Computed values

[HSE06] ordered Sn0.25Si0.25Ge0.5 [#156]: formation energy = 0.09 eV per atom
[HSE06] La2Rh3Pt [R-3m]: formation energy = -0.94 eV per atom
[HSE06] Sr2ScSbO6 [#148]: formation energy = -2.78 eV per atom
[LDA] Zr2CSi [#31]: formation energy = -0.56 eV per atom
[PBEsol] Cu2HgSnSeTe3 [#8]: formation energy = -0.14 eV per atom
[LDA] Ba5SrS2Se4 [#12] (remark: doubtful: it includes the strain energy of another functional's geometry): formation energy = -2.13 eV per atom
[BEEF-vdW] Ge5Se4Te [I4/mmm] (remark: doubtful: it includes the strain energy of another functional's geometry): formation energy = -0.14 eV per atom
[OFR2] yttrium disilicide [#139]: formation energy = -0.27 eV per atom
[r2SCAN-L] SnSiC3 [R-3m] (remark: doubtful: it includes the strain energy of another functional's geometry): formation energy = 0.77 eV per atom
[GAM] Cu2As [#225]: formation energy = 0.27 eV per atom
[PBEsol] LiCu2VSeS3 [#8]: formation energy = -0.75 eV per atom
[optPBE-vdW] Cd2Zn2Se3Te [Cm] (remark: doubtful: it includes the strain energy of another functional's geometry): formation energy = -0.59 eV per atom